DFT results

NiAs-type NbS in P63/mmc by DFT-LDA => computed energy band gap 0.00 eV
Ba2SnTiO6 in Fm-3m, cubic by r2SCAN meta-GGA => electron band mass 0.46 m0